Computed values

Compound & Symmetry & Case & Functional & Remark & Result \\
\hline
clean C54-TiSi$_{2}$(001) & - & surface Si atom (bonded to 3 Ti, and to O of the adsorbate; 0.1 Å above the adsorbate-free surface's top heavy atom) beside reacted SO2 (split into 2 × O (on Si and Ti) and S (on Si and Ti)), adsorption density 0.64 nm⁻² & r2SCAN on r2SCAN+rVV10 geometries & the thin slab distorts; the surface is metastable, as it has a lower form; other products may be lower & Si Bader charge (ground state) 0.52 e; Bader charge of Si with the core hole (hole charge included) 0.08 e \\
hydroxylated monoclinic ZrO2(-111), with 4.5 bridging OH per nm² & - & Si atom (bonded to 3 H and Si) of intact adsorbed Si2H6, coverage 0.75 per nm² & r2SCAN on r2SCAN+rVV10 geometries & a bond of the surface opens & Si Bader charge (ground state) 1.48 e; Bader charge of Si with the core hole (hole charge included) 0.86 e; extra electrons in the adsorbate's Bader volumes with the core hole relative to the ground state (overestimate of charge transfer) 0.22 \\
4H-SiC & P63mc & S on C's site next to interstitial N, 4H polytype, charge +1, on the C site with 4 Si at 1.88 to 1.90 Å & r2SCAN meta-GGA & - & atoms-in-molecules (AIM) charge of one silicon atom 3.8 Å from the defect's center 2.74 e; atoms-in-molecules (AIM) charge of one carbon atom 4.0 Å from the defect's center -2.72 e; average Bader charge of 2 C atoms 4.2 Å from the defect center -2.75 e \\
niobium monocarbide (NbC) & Fm$\bar{3}$m & silicon diffusion via vacancies, substitutional on the Nb site, paired with V_Nb & r2SCAN meta-GGA & - & Bader atomic charge of silicon in the transition-state configuration 2.85 e; magnetic moment of Si at the transition state 0 Bohr magnetons; relaxation volume at the saddle point -1.0 Å3; d$_{min}$(Si-C) at the TS 1.85 Å \\
α-Al2O3 & R-3c & Si on Al's site next to interstitial O, charge -3, atom: Si with 4 O at 1.72 to 1.89 Å, part of the defect & r2SCAN meta-GGA & - & net Bader charge on Si in the ground state 1.78 e \\
zirconium carbide (ZrC) & Fm$\bar{3}$m & diffusion of interstitial silicon & r2SCAN meta-GGA & - & silicon Bader net charge in the minimum-energy state 2.38 e; magnetic moment of Si in the lowest-energy state 0 Bohr magnetons; defect-induced volume change upon relaxation, lowest-energy state 16.7 Å3; shortest Si–C interatomic distance in the most stable configuration 1.91 Å; shortest Si–Zr interatomic distance in the most stable configuration 2.40 Å \\
(010)-oriented monoclinic HfO$_{2}$ between (110)-oriented tungsten electrodes with an additional 5.6 oxygen atoms per square nanometre & - & added Si atom (bonded to 3 O at 1.64 to 1.73 Å and 1 W at 2.68 Å; 2.0 Å into the monoclinic HfO2(010) from the electrode's outer plane) at Si on Hf's site (2.0 Å into the monoclinic HfO2(010) from the electrode's outer plane) in a stack & r2SCAN meta-GGA & one small model of the interface; includes a wider rearrangement of the stack & Si Bader charge (ground state) 2.31 e; occupancy gain of the atom carrying the core hole (states within about ±1 eV of E$_{F}$) 0.04 \\
bare β-Si$_{3}$N$_{4}$ (0001) surface & - & surface Si atom (bonded to H and 3 N; 0.2 Å below the adsorbate-free surface's top heavy atom) beside reacted H2 (split into H (on N) and H (on Si)), adsorption density 0.67 nm⁻² & r2SCAN on r2SCAN+rVV10 geometries & the surface is metastable, as it has a lower form; other products may be lower & Si Bader charge (ground state) 2.94 e; Bader charge of Si with the core hole (hole charge included) 2.67 e \\